Computed values

We ran LDA on HfTaW (Imma) and found that its calculated bandgap energy is 0.00 eV.